First-principles data

[PBEsol] hexagonal Zr₃Rh₂NiGa₃ (P-62m, no. 189): density of states within about 0.2 eV of the Fermi level = 0.541 states/eV per atom, shear modulus (Hill average) = 69.59 GPa, Young's modulus (Hill average) = 182.8 GPa, elastic constant C11 = 256.4 GPa, elastic constant C12 = 106.3 GPa, elastic constant C13 = 136.6 GPa